Simulation summary

Within PBE, CoRh9 [C2/m] is found to have a maximum magnetic moment on an individual atom of 1.82 μ_B, a μ_0M_s of 0.00 T, a magnitude of the spin polarisation of the Fermi-level density of states of 0.0 % and an energy advantage of parallel spin alignment over the best alternative arrangement of -30 meV per magnetic atom. Within HSEsol, monoclinic CsTlWO4 [Cm, monoclinic] is found to have a net spin moment of 0.0 Bohr magnetons per atom. Within diffusion Monte Carlo on cohesion (with LDA's fixed nodes), trigonal Be11B2C5 [P3m1, trigonal] is found to have an atomisation energy per atom calculated with diffusion QMC of 5.04 eV per atom. Within r2SCAN, Y2CuSi3 [Pmm2] is found to have a B_0 of 104 GPa. tetragonal V5C2H4 [I4/mmm, tetragonal] was studied in PBE, where its B_0 equals 217 GPa. Within r2SCAN, L10 CrPd is found to have a maximum magnetic moment on an individual atom of 3.33 μ_B, a μ_0M_s of 0.00 T, a magnitude of the spin polarisation of the Fermi-level density of states of 0.0 % and an energy advantage of parallel spin alignment over the best alternative arrangement of -330 meV per magnetic atom. cubic Ni3CoO4 [Pm-3m, cubic] was studied in r2SCAN, where its maximum magnetic moment on an individual atom equals 2.50 μ_B and its μ_0M_s equals 0.00 T. Within r²SCAN linear response, Monte Carlo, cubic RaReO3 [Pm-3m, cubic] is found to have a linear-response Néel temperature T_N of 1105 K. tetragonal RbSiF5 [P4/mmm, tetragonal] was studied in r²SCAN+rVV10, where its theoretical direct gap E_g^dir equals 7.79 eV. Within r2SCAN, hexagonal Cs3CoS3 [P6_3/m, hexagonal] is found to have an atomic volume of 41 Å3/atom. hexagonal LaCo2Ir3 [P6/mmm, hexagonal] was studied in PBE, where its atomic volume equals 17 Å3/atom. cubic Pt3Bi [Pm-3m, cubic] was studied in r2SCAN, where its atomic volume equals 18 Å3/atom.